Simulation summary

r²SCAN + a Boltzmann size-effect model predicts that alpha-Ta (averaged over orientations, single crystal with fully diffuse surfaces) (remark: not checked against measurements) has a resistivity of a 5 nm wide square wire at 295 K of 22.2 uOhm cm, a resistivity of a 10 nm wide square wire at 295 K of 17.9 uOhm cm, a resistivity of a 20 nm wide square wire at 295 K of 15.8 uOhm cm and a resistivity of a 50 nm wide square wire at 295 K of 14.6 uOhm cm.

scalar-relativistic PBE0 predicts that a single gas-phase pair of neutral S and Ga atoms (lowest electronic state found, head-on collision, by centre-of-mass energy) (remark: not checked against measurements) has a classical turning point at 1 eV of 1.587 Å, a classical turning point at 3 eV of 1.527 Å, a classical turning point at 10 eV of 1.389 Å, a classical turning point at 30 eV of 1.191 Å, a classical turning point at 100 eV of 0.922 Å and a classical turning point at 300 eV of 0.701 Å.

one-shot HSE06 on r²SCAN+rVV10 orbitals and geometries predicts that a free-standing (111) slab of monoclinic (P21/c) ZrO2 with 10 cation layers (bare) (remark: not checked against measurements; the k-mesh can miss a band edge) has an average ionization potential of the two surfaces of 7.87 eV, an electron affinity referenced to the mean vacuum level of the two surfaces of 2.61 eV and a calculated band gap (counting any surface states) of 5.3 eV.

DFT (r2SCAN) gives an O atom (bonded to 1 In, 2 Ga and 1 Zn; 3.26 Å from the defect) at an O vacancy (charge 0; the missing O was bonded to 3 In; nearest metals In at 1.9 Å, In at 2.0 Å, In at 2.1 Å, Zn at 2.9 Å and Ga at 3.4 Å) in amorphous InGaZnO4 (cooled at 3 K/ps) (remark: not checked against measurements; a learned potential made the glass; with the core hole its sign may differ) an O 1s binding energy shift without final-state effects, relative to the O average in the defect-free film of 0.25 eV and an initial-state contribution to the O 1s binding energy shift, referenced to the same atom with no defect present of 0.14 eV.